{"compound": "bare W(110) surface", "system": "reaction CF3COOH → C2OF3* + O* + H* (in which further bonds part too), slab cell with a surface area of 1.13 nm²", "method": "rev-vdW-DF2//r²SCAN+rVV10", "remark": "r2SCAN+rVV10 missed its lab check on barriers", "activation barrier (from the adsorbed state) [eV]": 0.61, "transition-state energy (relative to the separated reactants) [eV]": -1.55}
{"compound": "pristine Ru(0001)", "system": "reacted RuCp2 (split into C10H9Ru (on Ru) and H (on Ru)), 0.99 nm⁻² coverage", "method": "r²SCAN on r²SCAN+rVV10 geometries", "remark": "other products may be lower", "work function with the adsorbate [eV]": 3.52}